DFT results

gaseous Ir(thd)(CO)2 (name: dicarbonyl(2,2,6,6-tetramethyl-3,5-heptanedionato)iridium) was studied in PBE0-D3(BJ)//ωB97X-D3(BJ) (remark: not checked against measurements), where its vertical ionization energy equals 8.07 eV, its adiabatic ionization energy equals 7.91 eV, its vertical electron affinity equals 0.40 eV, its adiabatic electron affinity equals 0.75 eV and its anion vertical detachment energy equals 1.03 eV.